intermetallic NbMoAl₂ (space group P4mm) by DFT (PBEsol) -> density of states within about 0.4 eV of the Fermi energy 0.694 states/eV per atom, Hill-averaged shear modulus GH 67.78 GPa, Young's modulus (Voigt–Reuss–Hill average) 177.6 GPa, alloy formation enthalpy from the P4/nmm parent compounds MoAl and NbAl 0.868 meV atom⁻¹, polycrystalline Poisson's ratio ν (Hill average) 0.310, polycrystalline longitudinal elastic wave velocity vl 6.247 km/s
intermetallic NbAu₂ (space group P6/mmm), Sn dopant on a Nb site, 1 in 9 by r2SCAN meta-GGA -> density of states within about 0.4 eV of the Fermi energy 0.452 states/eV per atom
MgTiPdIn (space group P4mm) by BEEF-vdW -> density of states within about 0.4 eV of the Fermi energy 0.839 states/eV per atom
intermetallic IrRhCoAl₃ (space group P4mm), Pt dopant on an Ir site, 1 in 4 by r2SCAN meta-GGA -> density of states within about 0.4 eV of the Fermi energy 0.252 states/eV per atom, spin polarization P close to the Fermi level 37.13 %, total magnetization of the cell 2.546 Bohr magnetons, largest single-site spin moment (m_max) 0.938 Bohr magnetons
LaMo₂Si₂C (space group P4/mmm) by v2-sregTM -> density of states within about 0.4 eV of the Fermi energy 0.499 states/eV per atom
RbF2 (space group I4/mmm), Sr substituting for Rb, 1 in 8 by DFT (PBEsol) -> density of states within about 0.4 eV of the Fermi energy 0.899 states/eV per atom
intermetallic Ti₃Pt (space group Pm3̄n), Y dopant on a Pt site, 12.5% Y by r2SCAN meta-GGA -> density of states within about 0.4 eV of the Fermi energy 1.115 states/eV per atom
zirconium gallium carbide (Zr₄GaC₂) (space group Cmcm), neutral antisite Zr on the Ga sublattice, 42-atom cell by r2SCAN meta-GGA -> density of states within about 0.4 eV of the Fermi energy 0.463 states/eV per atom
calcium platinum germanide (Ca₂PtGe₂) (space group C2/m) by r2SCAN meta-GGA -> density of states within about 0.4 eV of the Fermi energy 0.387 states/eV per atom
tungsten titanium oxide (WTiO₄) (space group I4̄m2) by r2SCAN-L -> density of states within about 0.4 eV of the Fermi energy 0.340 states/eV per atom
Pt2GeSi2 (space group P-1), neutral Si vacancy (5-fold site), 30-atom cell by HSEsol -> density of states within about 0.4 eV of the Fermi energy 0.267 states/eV per atom
TaVW4 (space group P4/mmm), neutral Ta-on-W antisite (next to 4 Ta, 1 V and 9 W), 24-atom cell by MVS -> density of states within about 0.4 eV of the Fermi energy 0.580 states/eV per atom